Simulation summary

non-crystalline In-Ga oxide of metal composition In:Ga = 3:1, O atom (bonded to 1 In and 2 Ga; 2.63 Å from the defect) at an O vacancy (charge +2; the missing O was bonded to 2 In and 1 Ga; nearest metals Ga at 2.3 Å, In at 2.5 Å, In at 2.5 Å, Ga at 2.6 Å and In at 2.9 Å) by HSE06 on r2SCAN geometries (remark: such values missed their lab check; a learned potential made the glass) => NQCC C_Q for ¹⁷O 4.52 MHz
α-cristobalite SiO2(101) terminated by 4.9 non-geminal single silanol groups per nm², reaction O-H* + Cu(hfac)2 → O-Cu(hfac)* + Hhfac (first ligand exchange), surface supercell of 1.63 nm² by r2SCAN+rVV10 (remark: this method missed its lab check on barriers; crowded by its periodic images; the saddle may be that of another motion) => Ea from the adsorbed state 0.92 eV, relative energy of the transition state (zero = separated reactants) -0.44 eV, reverse barrier from an intermediate 0.12 eV
decomposition of H2O* to OH* + H* over silicon-terminated tetragonal WSi2(112) with preadsorbed oxygen (14.5 atoms/nm²), A = 1.24 nm² by rev-vdW-DF2 (remark: this method missed its lab check on clean surfaces' barriers; the surface itself rearranges; the layer rearranges into a lower form than its reference; the layer rearranges into a higher form than its reference, and a lower one may exist; the layer has a lower arrangement that the search missed; may include a further rebuilding of the surface; only an estimate, as no saddle converged) => reverse activation barrier from the separately adsorbed products 2.40 eV
non-crystalline In–Ga–Zn oxide with [In]:[Ga]:[Zn] = 1:3:6, O atom (bonded to 1 In, 1 Ga and 1 Zn; 2.91 Å from the defect) at an O vacancy with one H 2.9 Å away (charge -1; as H on metal; the missing O was bonded to 1 Ga and 3 Zn; the metals nearest to the vacant site are Zn at 1.7 Å, Ga at 1.7 Å, Zn at 1.7 Å, Zn at 2.6 Å and Zn at 2.9 Å) by HSE06 on r2SCAN geometries (remark: such values missed their lab check; a learned potential made the glass; metals trap two of the electrons, and in HSE06 such forms are almost never as stable as charge +1) => NQCC C_Q for ¹⁷O 5.01 MHz
nickel incorporated on ruthenium sites at the Σ9 symmetric tilt GB (plane (221), rotation axis [1-10]) in CsCl-type RuAl, solute coverage 3.75 atoms/nm² by r²SCAN (remark: the solute's site lies off the boundary plane) => minimum Ni–Al separation 2.28 angstrom, minimum Ni–Ru separation 2.85 angstrom, nickel solute charge by Bader partitioning -1.32 e, dilation normal to the GB plane relative to the clean GB -0.06 angstrom
cobalt in Fm-3m, Br hopping between interstitial positions, ferromagnetic, on the way Br takes a site of Co and pushes that atom out, under 1 bar of Br2, as if the solution stayed dilute and no compound formed by RPBE + harmonic transition-state theory (remark: not checked against measurements; the small cell strains the interstitial, raising its energy; the small cell strains the saddle, raising its energy; one saddle of the network is mostly a move of host atoms, with an assumed prefactor) => log₁₀ of the permeability Φ (atoms m⁻¹ s⁻¹) at 100 °C -73.5, log₁₀ of the permeability Φ (atoms m⁻¹ s⁻¹) at 400 °C -32.4, log₁₀ of the permeability Φ (atoms m⁻¹ s⁻¹) at 800 °C -13.2
crystalline BAs (F-43m) containing 6.25 Ge_B impurities per hundred B sites (2.3×10²¹ cm⁻³), periodic neutral impurities, r2SCAN lattice of the undoped host, spin-orbit coupling neglected by LAK on r2SCAN geometries (remark: not checked against measurements) => Fermi level relative to the conduction band minimum of the undoped host at the same electron concentration with a jellium background 0.437 eV
NiF2 (110) surface, reaction Ni(hfac)2* → Ni vacancy + Ni(hfac)2(g) at a top Ni atom (originally bonded to 5 F), cell area 1.20 nm² by ωB97M-V//r2SCAN+rVV10 (remark: not checked against measurements; a structure isn't fully relaxed; another spin state is close in energy; crowded by its periodic images) => E_des(etch product) 4.51 eV
orthorhombic Hf0.5Zr0.5O2 between W(001) electrodes, W atom (bonded to 1 H at 1.79 Å, 1 O at 2.27 Å and 7 W at 2.64 to 3.28 Å; bonded to the added H; in the electrode's outer plane that the polarization points towards) at interstitial H (1.4 Å outside the electrode's outer plane that the polarization points towards) in a stack by r2SCAN ΔSCF (remark: atoms' shifts narrowly missed their lab check; one small model of the interface) => W 4f7/2 core-electron binding energy (CEBE) from the Fermi level, with one-line calibration to experiment 30.79 eV, W 4f binding energy shift with respect to the average peak position within the electrode without the defect -0.17 eV
the reaction CH3CH2I* → CH2CH2I* + H* on Rh(111) precovered with 9.9 F per nm², 1.01 nm² cell by r2SCAN+rVV10//rev-vdW-DF2 (remark: the same calculation in rev-vdW-DF2 missed its lab check on clean surfaces' barriers; the barrier may be too high, as the path starts above the reactants' lowest state; the slab's lower magnetic state isn't used) => activation energy (Ea) relative to the adsorbed reactant state 1.00 eV, reverse activation barrier from the separately adsorbed products 0.37 eV, transition-state energy relative to that on the clean surface, both referenced to the gas phase 0.47 eV
gas-phase dissociative electron attachment e⁻ + Ti(SiMe3)(OMe)3 → Ti(SiMe3)(OMe)2⁻ + OCH3 by B2GP-PLYP-D3(BJ)//ωB97X-D3(BJ) (remark: not checked against measurements) => minimum energy thermochemically required for the reaction at 0 K 4.10 eV
missing O atom near the interface of amorphous La2O3 with amorphous HfO2, layer: amorphous HfO2, distance from interface 2: 4.1 Å, bonded atoms: 3 Hf by TASK (remark: one site in one model; a metastable level in HSE06; the same calculation in HSE06 missed its lab check) => Et − Ev (-1/-2), a-La2O3 3.75 eV